First-principles data

formula; space group; method; result
Ni₅Zn₆; Immm; r²SCAN; average volume per atom 12.3 Å^3/atom
Sr₈Au₂N; C2/m; r²SCAN+rVV10; average volume per atom 38.9 Å^3/atom
Tm2Co3Ga9; Cmcm; r²SCAN; bulk modulus K 126 GPa
Cs₂RbYF₆; Fm-3m; r²SCAN; computed energy band gap 7.22 eV
Rh₂ZrIn; I4/mmm; r²SCAN; "mean Bader effective charge Q_B of Rh -1.03 e; mean Bader effective charge Q_B of Zr 1.69 e; mean Bader effective charge Q_B of In 0.37 e"
SmCo3P2; Pmmn; r²SCAN; average volume per atom 13.3 Å^3/atom
Ba₃CrSb₂O₉; P-3m1; r²SCAN+U; Fermi-level DOS including spin-orbit effects 0.08 per eV per atom
Ag₈Zn₂Al; C2/m; r²SCAN; resistivity × MFP, worst axis 11.9 ×10⁻¹⁶ Ω m²
BiTeSe₄; P2/m; r²SCAN+rVV10; "volume-normalized absorption cross section of a small nanosphere in water (400–700 nm) 7.3 μm²/μm³; volume-normalized absorption cross section of a small nanosphere in water (700–1350 nm) 3.1 μm²/μm³"
NaBaUCl₆; P-31c; r²SCAN+U shifted to the HSE06 gap; "RI at 589 nm (polarization ⊥ c) 1.71; index of refraction for c-polarized light (589 nm) 1.70"
C₁₂H₂AgBr₂N₄; P-1; r²SCAN+rVV10; "occupation n_4d per Ag atom 9.8; band center ε_4d − E_VBM of occupied Ag states -2.23 eV; occupation n_2p per C atom 2.5; band center ε_2p − E_VBM of occupied C states -5.88 eV; occupation n_2p per N atom 3.6; band center ε_2p − E_VBM of occupied N states -4.70 eV"
TcAl₁₂; Im-3; r²SCAN; "mean Bader effective charge Q_B of Tc -5.28 e; mean Bader effective charge Q_B of Al 0.44 e"